Computed values

Calculations on monoclinic Cu₂UP₂O₁₀ [No. 12] with DFT-HSE06 yield a magnetic moment of 0.00 μB/atom. Calculations on C4H10Br2CuN10 [P-1] (at 8 GPa) with PBEsol+SOC yield a magnetic moment of 0.04 μB/atom. Calculations on V2AgO6 [P-1] with LDA+U yield a magnetic moment of 0.05 μB/atom. With OFR2, we obtain for tetragonal NiPtCo₅Fe₇ [No. 99] a magnetic moment of 2.15 μB/atom. Calculations on tetragonal ZnPt₅Fe₂ [No. 139] (spins alternating (001) planes) with HSE12 yield a magnetic moment of 0.00 μB/atom. Calculations on orthorhombic Ta₂NiO₆ [No. 65] with DFT-HSE06 (remark: not the ground state) yield a magnetic moment of 0.22 μB/atom. Calculations on tetragonal Sn₃Co₂ [No. 116] with DFT (LDA) (remark: doubtful) yield a magnetic moment of 0.15 μB/atom. With DFT-r2SCAN, we obtain for tetragonal FeCrSrP₂ [No. 119] a magnetic moment of 0.69 μB/atom.